Calculated properties

At the RPBE//rev-vdW-DF2 level, the surface reaction CHNH2(a) → CNH2(a) + H(a) on the N termination of ε-TaN(10-11) (remark: not checked against measurements) shows an energy of reaction with all species adsorbed separately of -0.27 eV. At the rev-vdW-DF2 level, the loss of one I atom from adsorbed SiI4 to the Ni/Si-terminated NiSi(111) surface, leaving SiI3* and I* (remark: not checked against measurements) shows an energy of reaction with all species adsorbed separately of -1.93 eV. According to RPBE//rev-vdW-DF2, the reaction Al(CH3CH(CH2)CH3)3Cl* + NiCl* → Al(CH3CH(CH2)CH3)2Cl* + Ni(CH3CH(CH2)CH3)Cl* on Al/Ni-terminated NiAl(110) (remark: this method puts whole depositions too far uphill) has an energy of reaction with all species adsorbed separately of -0.95 eV. According to rev-vdW-DF2, the reaction Rh(EtCp)(cod)* → Rh(cyclo[C(CHCH3)CHCHCHCH])(cod)* + H* on Rh(111) (cod: 1,5-cyclooctadiene) (remark: this method puts whole depositions too far uphill) has an energy of reaction with all species adsorbed separately of -1.87 eV. According to rev-vdW-DF2, scission of chemisorbed RuCl2 into adsorbed RuCl and adsorbed Cl on CsCl-type RuSi(110) with Ru/Si termination (remark: this method puts whole depositions too far uphill) has an energy of reaction with all species adsorbed separately of 0.56 eV. At the r²SCAN+rVV10 level, the reaction Cl* + H* → HCl(g) (recombinative desorption) with one atom from each of two neighbouring top atoms that aren't dimerised (SiH-Cl and SiH-H) on otherwise H-covered Si(001)-2×1 with its in-plane lattice constant strained by −3.0% (2.22 nm² supercell) (remark: not checked against measurements) shows an energy change of reaction, final state = separated products of 0.85 eV, a reaction energy ΔE before by-product desorption, products adsorbed of 0.72 eV and an energy of desorption of the gaseous product of 0.13 eV. At the optB88-vdW//rev-vdW-DF2 level, the reaction SiH2Cl2* → SiHCl2* + H* on Mo(110) (remark: not checked against measurements) shows an energy of reaction with all species adsorbed separately of -0.30 eV. According to HSE06-D3(BJ)//r²SCAN+rVV10, the reaction [C4H12NSi]* + Mo(C6H6)2 → [C4H12NSi]Mo(C6H6)* + C6H6 at a full inhibitor layer of bis(dimethylamino)dimethylsilane (bound by SiMe2(NMe2)2 + H* → SiC4H12N* + C2H7N; 1.8 per nm²) on a-Al2O3 with a surface OH coverage of 7.2 per nm² (surface cell area 1.11 nm²) (remark: not checked against measurements; a structure isn't fully relaxed; one patch of a glass that a learned potential made; the slab has a lower form) has an overall reaction energy, separated reactants to separated products of 1.63 eV. At the r²SCAN+rVV10//rev-vdW-DF2 level, the reaction CoH(PF3)4* → Co(PF3)4* + H* on Si-terminated CoSi2(111) (remark: this method puts whole depositions too far uphill; the surface itself rearranges) shows an energy of reaction with all species adsorbed separately of 0.30 eV. At the optB88-vdW//rev-vdW-DF2 level, the elementary step Al(CH3)3Cl* + Ti(CH3)Cl2* → Ti(CH3)2Cl2* + Al(CH3)2Cl* on Al-terminated Al3Ti(110) (remark: this method puts whole depositions too far uphill; an adsorbate has partly split) shows an energy of reaction with all species adsorbed separately of -0.50 eV. At the r²SCAN+rVV10//rev-vdW-DF2 level, CHNH(a) → CNH(a) + H(a) on the Ru(10-11) facet (remark: not checked against measurements) shows an energy of reaction with all species adsorbed separately of -0.20 eV. At the rev-vdW-DF2//r²SCAN+rVV10 level, the reaction H* + H* → H2(g) (recombinative desorption) at the two atoms of one dimer (Ge-H and Sn-H) on H-covered Ge(001)-2×1 (2.56 nm² cell) (remark: not checked against measurements; the surface rearranged as it relaxed) shows an energy change of reaction, final state = separated products of 0.60 eV, a reaction energy ΔE before by-product desorption, products adsorbed of 0.55 eV and an energy of desorption of the gaseous product of 0.06 eV. According to r²SCAN+rVV10, the reaction O-[C6H15Si]* + HfCp(NMe2)3 → O-Hf(C5H5)(NMe2)2* + [C6H15Si]NMe2 (HfCp(NMe2)3 = (cyclopentadienyl)tris(dimethylamido)hafnium) at a full inhibitor layer of butyl(dimethylamino)dimethylsilane (bound by SiMe2(nBu)(NMe2) + H* → SiC6H15* + C2H7N; 2.1 per nm²) on a-SiO2 with a surface OH coverage of 4.1 per nm² (surface cell area 1.45 nm²) (remark: not checked against measurements; one patch of a glass that a learned potential made; the separated products may be too high; the slab has a lower form) has an overall reaction energy, separated reactants to separated products of 0.02 eV. According to RPBE//rev-vdW-DF2, the reaction Ti(NH)F* → Ti(NH)* + F* on N/Ti-terminated TiN(100) (remark: this method puts whole depositions too far uphill) has an energy of reaction with all species adsorbed separately of 1.32 eV. According to optB88-vdW//rev-vdW-DF2, the CH3C(CH2)N + O → CH3C(CH)N + OH reaction with all species adsorbed on Ni(111) (remark: not checked against measurements) has an energy of reaction with all species adsorbed separately of 0.26 eV. At the optB88-vdW//rev-vdW-DF2 level, the Mo(NH)Br2(ad) → Mo(HBr)NBr(ad) step on the Mo/N termination of β-Mo2N(001) (remark: this method puts whole depositions too far uphill) shows an energy of reaction with all species adsorbed separately of 1.77 eV.